DFT results

Calculations on a substitutional cobalt impurity at the silver site in monoclinic AgC4N3 (Cm) (sublattice concentration 1/4) with rev-vdW-DF2 (remark: doubtful: it relaxed to a cell whose proportions differ from the given one's by over 8%) yield a net spin magnetisation per cell of 2 μB and a maximum spin magnetic moment on a single atom of 1.805 μB.
Calculations on a substitutional silver impurity at the tin site in rutile SnO2 (sublattice concentration 1/8) with DFT (PBEsol) (remark: doubtful) yield a net spin magnetisation per cell of 0.500 μB and a maximum spin magnetic moment on a single atom of 0.170 μB.
Calculations on a substitutional tungsten impurity at the hafnium site in t-HfO2 (sublattice concentration 1/16) with DFT (r2SCAN) yield a net spin magnetisation per cell of 2 μB.
With TASK, we obtain for a substitutional cadmium impurity at the gallium site (site 2 of 4) in 4H-GaSe (dopant: Cd, 12.5%) (remark: doubtful) a net spin magnetisation per cell of 0.156 μB and a maximum spin magnetic moment on a single atom of 0.080 μB.
Calculations on neutral antisite aluminum on the antimony sublattice (site 1 of 3) in trigonal Al5InAs3Sb3 (P3m1) (36-atom supercell) with GAM (remark: doubtful: the moment doesn't fit the electron count, so bands are partly filled on this k-mesh) yield a net spin magnetisation per cell of 0.667 μB and a maximum spin magnetic moment on a single atom of 0.055 μB.
Calculations on a substitutional nitrogen impurity at the sulfur site in tetragonal Li4SSe (P4/mmm) (sublattice concentration 1/4) with DFT (LDA) yield a net spin magnetisation per cell of 1 μB and a maximum spin magnetic moment on a single atom of 0.468 μB.
Calculations on a substitutional cesium impurity at the barium site (7-fold site) in orthorhombic VBa3O6 (Cmc21) (dopant: Cs, 16.7%) with DFT (LDA) (remark: doubtful: the cells may differ in a second way, such as a distortion that only some of them made, so their differences needn't come from the stated change) yield a net spin magnetisation per cell of 1 μB.
With WC, we obtain for a substitutional carbon impurity at the oxygen site (site 3 of 4) in hexagonal InYO3 (P63cm) (sublattice concentration 1/18) a net spin magnetisation per cell of 2 μB and a maximum spin magnetic moment on a single atom of 1.262 μB.